Simulation summary

Crystal; Case; Method; Remark; Result
the reaction O3* → O2* + O* on Ir(211) precovered with 1.8 CH2CHCH2 per nm²; 1.09 nm² cell; harmonic transition-state theory on RPBE//rev-vdW-DF2; no saddle, as the path falls straight to the products; "log10 of the reverse rate constant in s⁻¹ at 300 °C, per site at unit coverages -10.6; log10 of the reactive sticking coefficient at 300 °C, neglecting site blocking by the layer 0.0"
*SiH3SiH2SiH2 decomposition to *SiH2SiH2 + *SiH3 over the Ni/Si-terminated (010) facet of NiSi (lattice constants b < a < c); -; harmonic transition-state theory on optB88-vdW//rev-vdW-DF2; "the same calculation in rev-vdW-DF2 missed its lab check on barriers; a pose with a barely broken bond is lower"; log10 of the reverse rate constant in s⁻¹ at 300 °C, per site at unit coverages 5.0
Si2H6* → SiH3SiH2* + H*, Co/Si-terminated CoSi(100), 2.6 acac nm⁻² precoverage; 1.56 nm² cell, acac: acetylacetonate; harmonic transition-state theory on rev-vdW-DF2; this method missed its lab check on clean surfaces' barriers; "log10 of the reverse rate constant in s⁻¹ at 300 °C, per site at unit coverages 7.5; log10 of the reactive sticking coefficient at 300 °C, neglecting site blocking by the layer -1.8"
Ru(dmbd)(CO)3* → Ru(CO)3* + dmbd* over Ru(0001), dmbd being 2,3-dimethylbutadiene; dmbd: 2,3-dimethylbutadiene; harmonic transition-state theory on rev-vdW-DF2; "this method missed its lab check on barriers; a ligand is bound by another atom than usual; the path may rise further; only an estimate, as no saddle converged"; log10 of the reverse rate constant in s⁻¹ at 300 °C, per site at unit coverages -3.1
the reaction HCOOH* → HCO* + OH* on Mo(321) precovered with 3.0 (CH3)3CN per nm²; 1.67 nm² cell; harmonic transition-state theory on r²SCAN+rVV10//rev-vdW-DF2; "the same calculation in rev-vdW-DF2 missed its lab check on clean surfaces' barriers; the layer has a lower arrangement that the search missed; counts from the reactant's rearranged layer; the top may be too high, as its layer is in a higher form than the reactant's; the search may have missed a lower arrangement of the layer"; log10 of the reverse rate constant in s⁻¹ at 300 °C, per site at unit coverages -8.8
reaction C6H6* → cyclo[CCHCHCHCHCH]* + H* on Si-terminated tetragonal WSi2(112) precovered with 14.5 Si per nm²; lateral cell area: 1.24 nm²; harmonic transition-state theory on r²SCAN+rVV10//rev-vdW-DF2; "the same calculation in rev-vdW-DF2 missed its lab check on clean surfaces' barriers; the surface itself rearranges; the layer rearranges into a lower form than its reference; the search may have missed a lower arrangement of the layer"; log10 of the reverse rate constant in s⁻¹ at 300 °C, per site at unit coverages -3.1
reaction Al(EtCp)Cl2* → AlCl2* + (EtCp)* on Al/Ru-terminated RuAl(110); -; harmonic transition-state theory on RPBE//rev-vdW-DF2; -; "log10 of the reverse rate constant in s⁻¹ at 300 °C, per site at unit coverages 7.8; reactive sticking coefficient at 300 °C (log10) 0.0"
the reaction H2* → 2 H* on Si-terminated Mo3Si(110) precovered with 17.7 H per nm²; 1.35 nm² cell; harmonic transition-state theory on optB88-vdW//rev-vdW-DF2; "the same calculation in rev-vdW-DF2 missed its lab check on clean surfaces' barriers; the layer rearranges into a higher form than its reference, and a lower one may exist; an adsorbed state may be short-lived; the search may have missed a lower arrangement of the layer"; log10 of the reverse rate constant in s⁻¹ at 300 °C, per site at unit coverages 10.5